{"compound": "BaCu₂SiS₄", "space_group": "I-42m, tetragonal", "method": "r2SCAN+rVV10", "density ρ [g cm⁻³]": 4.27, "cohesive energy [eV per atom]": 4.50}
{"compound": "Ti₃SiN₂", "space_group": "P6₃/mmc, hexagonal", "method": "r²SCAN", "density ρ [g cm⁻³]": 4.89, "energy above the lowest-energy combination of other phases [meV/atom]": 42, "cohesive energy [eV per atom]": 6.23, "Fermi-level density of states [per eV per atom]": 0.39}
{"compound": "Cu₂BeSiTe₄", "space_group": "I-4, tetragonal", "method": "r2SCAN+rVV10", "density ρ [g cm⁻³]": 5.67, "energy above the lowest-energy combination of other phases [meV/atom]": 6, "cohesive energy [eV per atom]": 3.57}
{"compound": "CuScAs₂O₇", "space_group": "C2, monoclinic", "method": "r²SCAN", "density ρ [g cm⁻³]": 4.43, "energy above the lowest-energy combination of other phases [meV/atom]": 60, "cohesive energy [eV per atom]": 4.84}